Computed values

trichloroethane (P2_1/c, No. 14) by r²SCAN+rVV10 → energy separation between the two highest valence bands 0.00 eV